Computed values

(10-10) trigonal Hf2N surface (P-3m1, no. 164), thickness t = 11.1 Å
functional: TM
density of states N(E) averaged over approximately EF ± 0.2 eV: 0.936 states/eV per atom

(001) orthorhombic Fe3N2 surface (Pnma, no. 62), thickness t = 5.5 Å
functional: HSE
remark: doubtful: the cells may be in different spin or electronic states, so their differences needn't come from the stated change
density of states N(E) averaged over approximately EF ± 0.2 eV: 0.296 states/eV per atom
spin polarization ratio near the Fermi energy: 11.86 %
largest single-site spin moment (m_max): 3.494 μ_B

(11-20) rhombohedral ScHfN2 surface (R-3m, no. 166), thickness t = 6.3 Å
functional: HSE12s
remark: doubtful
density of states N(E) averaged over approximately EF ± 0.2 eV: 0.567 states/eV per atom

trigonal Ta5Mo (P-3m1, no. 164)
functional: GGA-PBEsol
density of states N(E) averaged over approximately EF ± 0.2 eV: 1.074 states/eV per atom
G_VRH: 67.52 GPa
aggregate Young's modulus Y (VRH): 183.6 GPa
elastic modulus C11: 304.9 GPa
elastic modulus C12: 176.9 GPa
elastic modulus C13: 174.8 GPa

(001) monoclinic Ta2WMo8 surface (C2/m, no. 12), thickness t = 20.5 Å
functional: SG4
density of states N(E) averaged over approximately EF ± 0.2 eV: 0.691 states/eV per atom

(11-20) hexagonal PdAg surface (P-6m2, no. 187), thickness t = 8.4 Å
functional: GGA-PBEsol
remark: doubtful
density of states N(E) averaged over approximately EF ± 0.2 eV: 0.760 states/eV per atom

(11-20) trigonal TiNbMo surface (P3m1, no. 156), thickness t = 11.2 Å
functional: HSE
density of states N(E) averaged over approximately EF ± 0.2 eV: 0.821 states/eV per atom

(11-20) hexagonal BaGaAl surface (P-6m2, no. 187), thickness t = 13.3 Å
functional: HSE
density of states N(E) averaged over approximately EF ± 0.2 eV: 0.537 states/eV per atom

(110) orthorhombic Y3RhPd2InSn2 surface (Amm2, no. 38), thickness t = 7.1 Å
functional: HISS
density of states N(E) averaged over approximately EF ± 0.2 eV: 0.289 states/eV per atom

YIrGa (Pnma), (001) surface, 3.8 Å film
functional: DFT-LDA
remark: doubtful
density of states N(E) averaged over approximately EF ± 0.2 eV: 0.524 states/eV per atom

Pt3NiAl5 (P3m1), (11-20) surface, 6.2 Å film
functional: HSE
density of states N(E) averaged over approximately EF ± 0.2 eV: 0.389 states/eV per atom

La2AlSi (P21/m), (010) surface, 12.2 Å film
functional: AM05
density of states N(E) averaged over approximately EF ± 0.2 eV: 0.750 states/eV per atom

(11-20) rhombohedral CoPdGe2Si2 surface (R3m, no. 160), thickness t = 4.0 Å
functional: GGA-PBEsol
density of states N(E) averaged over approximately EF ± 0.2 eV: 0.511 states/eV per atom

(110) tetragonal Co3CuAl2 surface (P4mm, no. 99), thickness t = 7.9 Å
functional: HSE
density of states N(E) averaged over approximately EF ± 0.2 eV: 0.218 states/eV per atom
spin polarization ratio near the Fermi energy: 22.09 %
largest single-site spin moment (m_max): 1.953 μ_B

tetragonal MgTaRh2 (P4/mmm, no. 123)
functional: HSE
density of states N(E) averaged over approximately EF ± 0.2 eV: 0.508 states/eV per atom
Fermi velocity averaged over the Fermi surface: 4.733 10⁵ m/s

(111) cubic TiAl3 surface, thickness t = 9.1 Å
functional: DFT-LDA
density of states N(E) averaged over approximately EF ± 0.2 eV: 0.419 states/eV per atom

Zr4AuGaN2 (P-6m2), (11-20) surface, 8.1 Å film
functional: GGA-PBEsol
density of states N(E) averaged over approximately EF ± 0.2 eV: 0.624 states/eV per atom

(101) tetragonal Zr4PtAg surface (P4/mmm, no. 123), thickness t = 9.5 Å
functional: MS-PBEl
density of states N(E) averaged over approximately EF ± 0.2 eV: 0.819 states/eV per atom

(001) orthorhombic Ru4Ni surface (Immm, no. 71), thickness t = 19.6 Å
functional: r²SCAN
density of states N(E) averaged over approximately EF ± 0.2 eV: 0.979 states/eV per atom

(110) monoclinic Zr8N3O2 surface (C2/m, no. 12), thickness t = 16.5 Å
functional: r²SCAN
density of states N(E) averaged over approximately EF ± 0.2 eV: 0.551 states/eV per atom

RhCo4 (I4/mmm)
functional: GGA-PBEsol
density of states N(E) averaged over approximately EF ± 0.2 eV: 1.327 states/eV per atom
spin polarization ratio near the Fermi energy: -39.17 %
G_VRH: 113.4 GPa
aggregate Young's modulus Y (VRH): 293.7 GPa
elastic modulus C11: 418.3 GPa
elastic modulus C12: 100.2 GPa

Sc3RhAl3Sn2, (10-10) surface slab, ca. 12 Å thick, in the ordered crystal's own setting
functional: r²SCAN
density of states N(E) averaged over approximately EF ± 0.2 eV: 0.470 states/eV per atom

(110) orthorhombic In2PSb surface (Amm2, no. 38), thickness t = 3.6 Å
functional: r²SCAN
density of states N(E) averaged over approximately EF ± 0.2 eV: 0.345 states/eV per atom

(101) tetragonal Ba5Zn4Ga surface (P4/mmm, no. 123), thickness t = 11.7 Å
functional: vdW-DF3-opt2
remark: doubtful
density of states N(E) averaged over approximately EF ± 0.2 eV: 0.906 states/eV per atom

L12 AuCu3 (Pm-3m)
functional: r²SCAN+SOC
density of states N(E) averaged over approximately EF ± 0.2 eV: 0.257 states/eV per atom
Fermi velocity averaged over the Fermi surface: 8.534 10⁵ m/s

LaPtAuSi2, (100) film, about 11 Å thick (on the ordered crystal's own axes)
functional: GGA-PBEsol
density of states N(E) averaged over approximately EF ± 0.2 eV: 0.498 states/eV per atom

monoclinic Y4CTe2 (C2/m, no. 12)
functional: HSE
remark: doubtful: the average over energy may be far from the value at the Fermi level itself, and can even change the other way
density of states N(E) averaged over approximately EF ± 0.2 eV: 0.358 states/eV per atom

(10-10) hexagonal TiCu2Al surface (P63/mmc, no. 194), thickness t = 7.1 Å
functional: r²SCAN
density of states N(E) averaged over approximately EF ± 0.2 eV: 0.724 states/eV per atom

(110) tetragonal MnCo4Al5 surface (P4/mmm, no. 123), thickness t = 6.0 Å
functional: HISS
density of states N(E) averaged over approximately EF ± 0.2 eV: 0.270 states/eV per atom
spin polarization ratio near the Fermi energy: 8.26 %
largest single-site spin moment (m_max): 4.028 μ_B

MgLaCu2, (10-10) surface slab, thickness of about 8 Å, with substitution of the outermost Cu by Ag
functional: r²SCAN
density of states N(E) averaged over approximately EF ± 0.2 eV: 0.657 states/eV per atom

(010) orthorhombic Ti6WIr5 surface (Cmmm, no. 65), thickness t = 6.4 Å
functional: SOGGA
density of states N(E) averaged over approximately EF ± 0.2 eV: 0.900 states/eV per atom

TaW4Mo5 (P4/mmm), (101) surface, 12.4 Å film
functional: mBEEF
remark: doubtful
density of states N(E) averaged over approximately EF ± 0.2 eV: 0.685 states/eV per atom